Calculated properties

Task: estimate the r2SCAN+rVV10 result for the chalcopyrite LiInTe2 (110) surface.
Answer: E_surf 0.43 J m⁻²

Q: What does r2SCAN+U+rVV10 give for the (101) surface of T′-Pr2CuO4 (I4/mmm)?
A: The E_surf is 1.31 J m⁻².

Q: What does r2SCAN+rVV10 give for the (011) facet of zinc indium tin nitride (Zn5In2Sn5N12) (Pc) (remark: may be polar)?
A: The E_surf is 1.95 J m⁻².

Task: estimate the DFT-r2SCAN result for the half-Heusler LuPtSb (210) surface.
Answer: E_surf 1.40 J m⁻²

Q: What does DFT-r2SCAN give for the intermetallic YAu2 (112) surface (I4/mmm)?
A: The E_surf is 1.19 J m⁻².

Q: What does DFT-r2SCAN give for the (111) facet of calcium aluminum rhodium oxide (CaAlRhO4) (Pnma)?
A: The E_surf is 1.57 J m⁻².

Task: estimate the DFT-r2SCAN result for the (001) surface of SrLaMgTaO6 (P21).
Answer: E_surf 1.36 J m⁻²

Task: estimate the DFT-r2SCAN result for the gamma-TeO2 (110) surface (P2_12_12_1).
Answer: E_surf 0.35 J m⁻²

Q: What does DFT-r2SCAN give for the (001) surface of Ca3SnTe5 (I-4m2)?
A: The E_surf is 0.08 J m⁻².

Task: estimate the DFT (LDA) result for the (110) facet of zirconium molybdenum germanide (Zr4MoGe3) (I4/mcm).
Answer: E_surf 2.13 J m⁻²

Q: What does DFT-r2SCAN give for the (20-21) facet of lanthanum nickel boride (LaNi4B) (P6/mmm) (non-spin-polarized)?
A: The E_surf is 1.83 J m⁻².

Q: What does DFT-r2SCAN give for the (10-17) surface of VMnCo3Si (R3m)?
A: The E_surf is 2.41 J m⁻².

Task: estimate the DFT-r2SCAN result for the BeSiAs2 (100) surface (Pna2_1).
Answer: E_surf 0.90 J m⁻²

Task: estimate the r2SCAN+U+rVV10 result for the (001) surface of Cu11O12 (P-1).
Answer: E_surf 0.40 J m⁻²

Q: What does DFT-r2SCAN give for the (131) facet of niobium nitride (Nb5N8) (Cmm2) (remark: perhaps lowered by a distortion)?
A: The E_surf is 1.28 J m⁻².

Q: What does DFT-r2SCAN give for the intermetallic Zr2Sn (013) surface (Pnma)?
A: The E_surf is 1.53 J m⁻².

Q: What does r2SCAN+rVV10 give for the (10-10) facet of barium hafnium telluride (BaHfTe2) (P6_3/mmc)?
A: The E_surf is 0.53 J m⁻².

Task: estimate the DFT-r2SCAN result for the (111) facet of molybdenum nickel boride (Mo2Ni21B6) (Fm-3m).
Answer: E_surf 2.32 J m⁻²

Q: What does r2SCAN+rVV10 give for the Zn3As2Se6 (100) surface (I-43m)?
A: The E_surf is 0.57 J m⁻².

Task: estimate the r2SCAN+rVV10 result for the CuHgTeI (110) surface (Pmma).
Answer: E_surf 0.34 J m⁻²

Task: estimate the DFT-PBEsol result for the (0001) facet of lithium scandium zirconium nitride (Li2Sc2Zr5N8) (P3m1).
Answer: E_surf 0.52 J m⁻²

Q: What does r2SCAN+rVV10 give for the (211) facet of magnesium tin antimonide (MgSnSb2) (I-42d)?
A: The E_surf is 0.64 J m⁻².

Task: estimate the r2SCAN+rVV10 result for the (110) surface of Na2ZnSe2 (Ibam).
Answer: E_surf 0.48 J m⁻²

Q: What does DFT-r2SCAN give for the (011) surface of RbMnZnAs2 (Pnma)?
A: The E_surf is 0.42 J m⁻².

Q: What does DFT-r2SCAN give for the (210) facet of platinum zinc gallium silicide (Pt4ZnGa4Si3) (P-43m)?
A: The E_surf is 1.28 J m⁻².

Task: estimate the DFT-r2SCAN result for the (001) facet of bismuth gold tantalum oxide (Bi12AuTa3O28) (P1).
Answer: E_surf 0.58 J m⁻²

Task: estimate the DFT-r2SCAN result for the (111) facet of lanthanum osmium iridium boride (LaOsIrB2) (Fdd2).
Answer: E_surf 1.63 J m⁻²

Task: estimate the DFT-r2SCAN result for the Cu2GeSeS2 (010) surface (Imm2).
Answer: E_surf 0.41 J m⁻²

Task: estimate the r2SCAN+U+rVV10 result for the (100) facet of copper oxide (Cu3O4) (C2/m).
Answer: E_surf 0.28 J m⁻²

Task: estimate the DFT-r2SCAN result for the YBiSc2(BO3)4 (2-11) surface (P-1).
Answer: E_surf 0.88 J m⁻²

Task: estimate the DFT-r2SCAN result for the (112) facet of iridium tin antimonide (Ir4SnSb3) (Pmmn).
Answer: E_surf 1.11 J m⁻²

Task: estimate the DFT-r2SCAN result for the (0001) surface of ScMo3 (P3m1).
Answer: E_surf 2.36 J m⁻²